When the neutral scandium vacancy (4-fold site) in Sc$_3$Si$_2$ (P4/mbm, No. 127) (30-atom supercell) is calculated with r2SCAN meta-GGA, the D(E) averaged from about 0.4 eV below to about 0.4 eV above E$_F$ is 0.799 states/eV per atom.

We ran PET-OMat-S (machine-learned potential) on GeNi$_8$Si$_7$ (R3, No. 146) and found that its Hill shear modulus is 38.36 GPa, its VRH-averaged elastic modulus E is 107.1 GPa, its highest phonon frequency at q = 0 for the cell used in the calculation is 369.2 1/cm, its ΔH$_{mix}$ relative to NiSi (P213) and NiGe (P213) is 8.847 meV per atom, its VRH Poisson's ratio is 0.396 and its v$_L$ (polycrystal) is 5.818 km/s.

When the HNSr(010) surface (Cmcm, No. 63) (d$_{slab}$ = 12.6 Å) is calculated with HISS, the ionisation energy is 3.2 eV.

When the Nb$_5$Ta$_4$(10$\bar{1}$0) surface (P$\bar{3}$m1, No. 164) (d$_{slab}$ = 12.0 Å) is calculated with PET-OMat-S (machine-learned potential), the surface energy γ is 2.2 J/m2.